Simulation summary

crystal; case; functional; remark; result
sphalerite-type AlN with 2.08% Si occupancy of the cation sites and 2.08% C occupancy of the anion sites; σ = 0, single SQS configuration, Al47SiCN47; r2SCAN; not checked against measurements; relative energy with respect to the wurtzite phase 47.8 meV per formula unit
β-Ga2O3; S_{O}-V_{Ga} associate, 4 O around the Ga site (mean 1.84 Å) and 3 Ga around the O site (mean 1.87 Å), M = 1 μ_B for charge 0, 0 μ_B for charge -1; r2SCAN; "the same atoms are lower as another defect; this method missed its lab check"; "E(-/0) - E_VBM 2.15 eV; E_CBM - E(-/0) 0.87 eV"
the gas-phase ligand exchange PtCl2(CO)2 + Ga(CH3)3 → Pt(CH3)Cl(CO)2 + Ga(CH3)2Cl; -; ωB97X-D3(BJ); -; "entropy change from separated reactants to the transition state on the singlet potential energy surface at 298 K and 1 bar -187.3 J/(mol K); zero-point energy of the singlet transition state relative to the separated reactants 5.6 kJ/mol"
clean (110) surface of molybdenum; "band of the antisymmetric Mo-N stretch of N bonded to C and three Mo (the higher in wavenumber of 2 such; one mode per cell) at the reacting site after the step NMe2* → NMe* + CH3* (earlier: NMe2 is adsorbed alone), supercell cross-section 1.1 nm²"; PBEsol; the product may have lower forms; mean bond distance of the stretching bonds 2.091 angstrom
a-In–Ga–Zn–O with cation ratio In:Ga:Zn = 1:1:4; "O atom (bonded to 1 In, 1 Ga and 2 Zn; to 1 In, 1 Ga and 1 Zn without the defect; 2.76 Å from the defect) at an O vacancy holding two H (charge 0; as two H on metals; the missing O was bonded to 1 In, 1 Ga and 2 Zn; nearest metals Ga at 1.8 Å, Zn at 2.1 Å, In at 2.4 Å, Zn at 2.6 Å and Ga at 3.3 Å)"; LAK on r²SCAN geometries; "such values missed their lab check; a learned potential made the glass; the sign means little, as η is near 1"; ¹⁷O C_Q -3.38 MHz
hydroxylated wurtzite ZnO(0001), with 5.6 bridging OH per nm²; "O atom (bonded to C, and to Zn of the surface; accepting an H bond from O) of intact adsorbed CO, coverage 0.92 per nm²"; r²SCAN ΔSCF on r²SCAN+rVV10 geometries; "the slab has an unscreened polarization field; a bond of the surface opens"; ΔBE_final(O 1s) vs. substrate peak 0.72 eV
initially bare 4H-SiC(11-20), after adsorbing 3.7 Br per nm²; 1.07 nm² cell; r²SCAN+rVV10; this method missed its lab check on level shifts; "valence band maximum of the slab's upper half relative to vacuum -6.11 eV; E_LUMO − E_vac for the upper half of the slab -5.16 eV"
Al2O3 film on the Al0.25Ga0.75N(0001) substrate; "N atom (bonded to 2 Ga at 1.87 to 1.98 Å and 2 Al at 1.92 to 1.94 Å; 3.3 Å from the defect's centre; 4.1 Å into the Al0.25Ga0.75N from the interface at the Ga face (0001) of Al0.25Ga0.75N) at an N vacancy (charge +3; 4.0 Å into the Al0.25Ga0.75N from the interface at the Ga face (0001) of Al0.25Ga0.75N) in a stack"; r²SCAN ΔSCF on HSE06 geometries; "atoms' shifts narrowly missed their lab check; one small model of the interface; the glass has partly ordered"; N 1s core-level shift relative to the same atom in the defect-free structure 1.37 eV
a-InZnO (In:Zn = 1:2); "O atom (bonded to 4 Zn; to 1 In and 3 Zn without the defect; 3.32 Å from the defect) at an O vacancy with one H 3.9 Å away (charge -1; as H on metal; the missing O was bonded to 1 In and 3 Zn; the metals nearest to the vacant site are In at 1.7 Å, Zn at 1.8 Å, In at 2.4 Å, In at 2.5 Å and Zn at 3.2 Å)"; r2SCAN; "not checked against measurements; a learned potential made the glass; it may ionize in a larger cell; metals trap two of the electrons, and in HSE06 such forms are almost never as stable as charge +1; includes a lasting rearrangement of the glass; without the cell's charged background, about 0.2 eV higher per unit of positive charge; with the core hole its sign may differ"; "initial-state ΔBE(O 1s) vs. the O mean in the defect-free film -0.10 eV; initial-state O 1s core-level shift (CLS) from the same atom's binding energy in the pristine structure 0.15 eV"
5-atom Mn cluster on the Pt(111) surface; lowest-energy isomer identified, without surface reaction; PBEsol; the same calculation in r2SCAN+rVV10 missed its lab check; "energy per atom to break the cluster up completely into isolated adatoms on the surface 0.00 eV; energy cost of splitting off one atom as an isolated adatom 0.04 eV; binding energy per atom relative to free atoms (positive = bound) 4.37 eV; dissociation energy into adsorbed 3-atom and 2-atom clusters 0.12 eV"
(0001)-oriented β-Si3N4 with 6.0 NH2 and 6.0 NH surface species per nm²; band of the antisymmetric C-H stretch of CH3 bonded to C (12 modes per cell) at the reacting site after the step N-H* + Mo(NtBu)2(NMe2)2 → N-Mo(NtBu)2(NMe2)* + HNMe2, supercell cross-section 1.5 nm²; r²SCAN+rVV10; "such values missed their lab check in r2SCAN+rVV10; the product may have lower forms"; "lowest harmonic normal-mode frequency within the band 3084 cm^-1; harmonic frequency ω of the band's highest-frequency mode 3107 cm^-1"
bare GaN(10-10); band of the Ga-N stretch of N bonded to three Ga and Hf (one mode per cell) at the reacting site after the step Hf(NMe2)4 → Hf(NMe2)3* + NMe2*, 1.0 nm² cell; rev-vdW-DF2; the product may have lower forms; mean bond distance of the stretching bonds 1.997 angstrom